First-principles data

Compound & Symmetry & System & Functional & Remark & Result \\
\hline
La$_2$ZnO$_4$ & C2/m, No. 12 & electrons & r2SCAN with spin–orbit coupling & - & thermoelectric power (TEP) at 600 K with doping of 1e+21 per cubic centimetre -27 μV K⁻¹ \\
Sc$_2$GeO$_5$ & C2/c, No. 15 & holes & r2SCAN with spin–orbit coupling & - & thermoelectric power (TEP) at 600 K with doping of 1e+21 per cubic centimetre 125 μV K⁻¹ \\
BaBi$_2$O$_5$ & Cmcm, No. 63 & holes & HSE06 with spin–orbit coupling & - & thermoelectric power (TEP) at 600 K with doping of 1e+19 per cubic centimetre 6 μV K⁻¹ \\
CsNaSe & P4/nmm, No. 129 & electrons & HSE06 with spin–orbit coupling & - & thermoelectric power (TEP) at 600 K with doping of 1e+18 per cubic centimetre -410 μV K⁻¹; thermoelectric power (TEP) at 600 K with doping of 1e+19 per cubic centimetre -219 μV K⁻¹; thermoelectric power (TEP) at 600 K with doping of 1e+20 per cubic centimetre -78 μV K⁻¹ \\
AgSnAsTe$_3$ & P2$_1$/m, No. 11 & holes & r2SCAN with spin–orbit coupling & The undoped crystal's own electrons and holes change the coefficient by 10 μV/K or more up to 10¹⁹ per cm³ at 600 K and up to 10²⁰ at 900 K, and the second set's often at heavier doping and lower temperature too. Those values, of which some even have their sign reversed, hang on the gap, and on giving electrons and holes the same relaxation time. r2SCAN usually makes a gap too narrow. HSE06 gives these bands a gap of 0.53 eV & thermoelectric power (TEP) at 600 K with doping of 1e+18 per cubic centimetre -39 μV K⁻¹ \\
Ca$_3$Rh$_8$B$_6$ & Fmmm, No. 69 & holes & r2SCAN with spin–orbit coupling & The undoped crystal's own electrons and holes change the coefficient by 10 μV/K or more up to 10²¹ per cm³ at 300 K, up to 10²¹ at 600 K and up to 10²¹ at 900 K, and the second set's often at heavier doping and lower temperature too. Those values, of which some even have their sign reversed, hang on the overlap, and on giving electrons and holes the same relaxation time. r2SCAN can close a real gap & thermoelectric power (TEP) at 600 K with doping of 1e+21 per cubic centimetre -3 μV K⁻¹ \\
SiC (carborundum) & P6$_3$mc, No. 186 & holes & r2SCAN with spin–orbit coupling & - & thermoelectric power (TEP) at 600 K with doping of 1e+18 per cubic centimetre 690 μV K⁻¹; thermoelectric power (TEP) at 600 K with doping of 1e+19 per cubic centimetre 492 μV K⁻¹; thermoelectric power (TEP) at 600 K with doping of 1e+20 per cubic centimetre 296 μV K⁻¹ \\
Ba5Sn3 & I4/mcm & electrons & HSE06 with spin–orbit coupling & - & thermoelectric power (TEP) at 600 K with doping of 1e+20 per cubic centimetre 1 μV K⁻¹ \\
La$_5$Pb$_3$P & P6$_3$/mcm, No. 193 & holes & r2SCAN with spin–orbit coupling & The undoped crystal's own electrons and holes change the coefficient by 10 μV/K or more up to 10²⁰ per cm³ at 300 K, up to 10²¹ at 600 K and up to 10²¹ at 900 K, and the second set's often at heavier doping and lower temperature too. Those values, of which some even have their sign reversed, hang on the gap, and on giving electrons and holes the same relaxation time. r2SCAN can close a real gap & thermoelectric power (TEP) at 600 K with doping of 1e+20 per cubic centimetre -10 μV K⁻¹ \\
Mg$_4$CdS$_5$ & P3m1, No. 156 & holes & r2SCAN with spin–orbit coupling & - & thermoelectric power (TEP) at 600 K with doping of 1e+18 per cubic centimetre 585 μV K⁻¹; thermoelectric power (TEP) at 600 K with doping of 1e+19 per cubic centimetre 387 μV K⁻¹; thermoelectric power (TEP) at 600 K with doping of 1e+20 per cubic centimetre 194 μV K⁻¹; thermoelectric power (TEP) at 600 K with doping of 1e+21 per cubic centimetre 56 μV K⁻¹ \\
Sc$_2$Zr$_8$O$_{19}$ & P-4m2, No. 115 & holes & HSE06 with spin–orbit coupling & The holes are so heavy that they may hop rather than move in bands, which the calculation assumes & thermoelectric power (TEP) at 600 K with doping of 1e+18 per cubic centimetre 748 μV K⁻¹; thermoelectric power (TEP) at 600 K with doping of 1e+19 per cubic centimetre 549 μV K⁻¹; thermoelectric power (TEP) at 600 K with doping of 1e+20 per cubic centimetre 352 μV K⁻¹; thermoelectric power (TEP) at 600 K with doping of 1e+21 per cubic centimetre 162 μV K⁻¹ \\
Bi$_3$InTe$_6$ & R3m, No. 160 & holes & HSE06 with spin–orbit coupling & - & thermoelectric power (TEP) at 600 K with doping of 1e+18 per cubic centimetre -31 μV K⁻¹; thermoelectric power (TEP) at 600 K with doping of 1e+19 per cubic centimetre 24 μV K⁻¹; thermoelectric power (TEP) at 600 K with doping of 1e+21 per cubic centimetre 80 μV K⁻¹ \\